Computed values

Compound, Space group, Case, Theory, Remark, Result
CaAg2S2, P-3m1, at 20 GPa, r2SCAN, -, electron band mass 0.24 m_0
Mo2Ru3, I4/mmm, -, OFR2, -, calculated band-gap energy 0.0 eV
Sc3FeS6, R-3, spins alternating (0001) planes, HSE06, -, maximum local spin moment 2.341 μB
Ti5Se4, I4/m, -, SOGGA, -, V/N 17 Å³ per atom
La4CoAg2, C2/m, -, PBEsol, -, V/N 27 Å³ per atom
W2Mo2CrC5, Amm2, -1.5% biaxial strain in the (001) plane, LDA, -, DOS within ~0.2 eV of EF 0.212 states/eV per atom
Zr2Pt2Se7Te, P3m1, +1.2% shear strain between [1-100] and [11-20], HSE06+D3(BJ), -, calculated band-gap energy 0.0 eV
Ba2N6BrF, Pm, -, r2SCAN, doubtful, hole effective mass mh* harmonically averaged over directions 5.866 m_0
Sc3IrCuNiAl3, P-62m, on the lattice of Y3IrCuNiAl3, PBEsol, -, DOS within ~0.4 eV of EF 0.836 states/eV per atom
Nb8Pd, Fmmm, -, MACE-MPA-0 (machine-learned potential), without LO-TO splitting, highest optical phonon frequency at Γ 200 cm-1
Ba2CdZnO2S2, P3m1, -, HSEsol, -, calculated lowest direct bandgap 3.128 eV
Tm2PdPtP2, P-4m2, -, PBEsol, "doubtful: the average over energy may be far from the value at the Fermi level itself, and can even change the other way", DOS within ~0.2 eV of EF 3.180 states/eV per atom
KScSeTe, R3m, -, HSE06, -, calculated lowest direct bandgap 2.402 eV
Mn5Al3, I4/mcm, -, r2SCAN, -, V/N 15 Å³ per atom
NiSiS, Pca2_1, -, HSE06, -, calculated lowest direct bandgap 1.244 eV; hole effective mass mh* harmonically averaged over directions 0.363 m_0
C6Cl4O2, P2_1/c, -0.75% biaxial strain in the (001) plane, GAM, -, calculated lowest direct bandgap 1.554 eV
BaNbAs2, P6_3/mmc, -, LDA, doubtful: it includes the strain energy of another functional's geometry, E_f -0.8 eV atom⁻¹
RbMgAuTe2, Cmme, -, PBEsol, doubtful, electron band mass 0.35 m_0
Cs2NaZnF6, Fm-3m, -, WC, -, V/N 16 Å³ per atom
TaCr2C2, R-3m, -, MACE-MPA-0 (machine-learned potential), -, compression modulus 261 GPa
Na2UF8, I4/mmm, -, PBEsol+SOC, -, calculated band-gap energy 2.7 eV
CaGa2Se2Te2, Cccm, "+3.6% biaxial strain in the (001) plane, other dimensions held", PET-OMAD-S (machine-learned potential), -, E_strain 17.38 meV per atom; average in-plane stress (σxx + σyy)/2 (tensile > 0) 2.583 GPa
NaLiTlPO4, I-4, -, MACE-MPA-0 (machine-learned potential), -, E_f -2.1 eV atom⁻¹
Pb2Y2ZnW2O12, R-3, +0.5% biaxial strain in the (0001) plane, PBEsol, -, V/N 13 Å³ per atom